Calculated properties

Formula & Space group & System & Theory & Remark & Result \\
\hline
TaTi3W4 & Cmm2 & (010) slab, 9.0 Å thin film & r2SCAN & - & D(E) averaged from about 0.2 eV below to about 0.2 eV above E_F 1.268 states/eV per atom \\
CGa6Nb10 & P-31m & substitutional silicon on the gallium site (Si_Ga), substituted fraction x = 1/12 & r2SCAN+SOC & doubtful: it includes the strain energy of another functional's geometry & substitutional energy -0.90 eV \\
AgMg3Rh & Cmcm & neutral magnesium vacancy (V_Mg) (next to 2 Ag, 9 Mg and 3 Rh), 30-atom supercell & SCAN+rVV10 & - & D(E) averaged from about 0.4 eV below to about 0.4 eV above E_F 0.393 states/eV per atom \\
ClF3PdRb2 & Amm2 & neutral chlorine vacancy (V_Cl), 28-atom supercell & PBEsol & - & total spin magnetic moment of the cell 1 μB; maximum local spin moment 0.580 μB \\